Q: What does hybrid DFT (HSE06) give for neutral antisite tin on the nickel sublattice (next to 10 Ni and 2 Sn) in rhombohedral Ni5Sn (space group R32) (supercell size: 24 atoms, chemical potential limit: Ni-rich) (remark: doubtful: it includes the strain energy of another functional's geometry)?
A: The ΔEf is -0.11 eV.

Task: estimate the DFT (LDA) result for rhombohedral Mo4C3 (space group R3m) (remark: doubtful: the average over energy may be far from the value at the Fermi level itself, and can even change the other way).
Answer: D(E) averaged from about 0.4 eV below to about 0.4 eV above EF 0.567 states/eV per atom